First-principles data

DFT (r2SCAN) gives iron in an interstitial position (Fe_i) in quartz (SiO2) (P3_221) (net spin 3 μB at charge +1 and 4 μB at charge 0, in a metastable form at charge +1) (remark: the spin is unsure; one vibration describes it poorly; from an extrapolated curve; such barriers missed their lab check, and real ones can be far lower) a Marcus barrier for electron capture in charge state +1 of 0.15 eV and an activation barrier for capture of a hole at charge 0, Marcus model of 0.75 eV.
DD-r2SCAN gives a complex of hydrogen in an interstitial position and nitrogen in an interstitial position (H_i–N_i) in m-HfO2 (net spin 0 μB at charge 0 and 1 μB at charge -1) (remark: a lower electronic state was found; one charge is never the lowest (negative U); the host also self-traps holes; from an extrapolated curve; such barriers missed their lab check, and real ones can be far lower) an activation barrier for capture of a hole at charge -1, Marcus model of 0.05 eV.
DFT (r2SCAN) gives a substitutional manganese atom (MnSi) in Si (net spin 4 μB at charge -1 and 5 μB at charge -2) (remark: one charge would lose its carrier to a band; such barriers missed their lab check, and real ones can be far lower) a Marcus barrier for electron capture in charge state -1 of 0.13 eV and an activation barrier for capture of a hole at charge -2, Marcus model of 1.94 eV.
hybrid DFT (HSE06) gives interstitial Au in 4H-SiC (P63mc) (net spin 1 μB at charge +2 and 0 μB at charge +1, in a metastable form at charge +1) (remark: such barriers missed their lab check, and real ones can be far lower) an activation barrier for capture of a hole at charge +1, Marcus model of 0.02 eV.
hybrid DFT (HSE06) gives a germanium-on-nitrogen substitution (GeN) in GaN (net spin 3 μB at charge +2 and 2 μB at charge +1, in a metastable form at charge +1) (remark: the carrier changes its orbital on the way; such barriers missed their lab check, and real ones can be far lower) a Marcus barrier for electron capture in charge state +2 of 1.48 eV, a classical hole trapping barrier from configuration-coordinate potential energy curves, defect charge +1 before capture of 0.07 eV and an activation barrier for capture of a hole at charge +1, Marcus model of 0.05 eV.